Within DFT (r2SCAN), Cu7Si [Fm-3m] is found to have a bare Drude plasma energy of 6.15 eV, a negative of the ratio of the real to the imaginary part of the permittivity at 633 nm of 0.96, a solar absorptance of an opaque sample of 24 %, a visible light transmittance of a 10 nm film of 29 % and an average interband contribution to Im(ε) in the 800–2500 nm range of 51.
Within DFT (r2SCAN), Zr3Pd12In [P4/mmm] is found to have a bare Drude plasma energy of 2.61 eV, a smallest principal Drude plasma energy ħω_p of 2.09 eV, a lowest plasmon excitation energy of 9.30 eV, a solar absorptance of an opaque sample of 43 %, a visible light transmittance of a 10 nm film of 9 % and a hyperbolic bandwidth of 0.00 eV.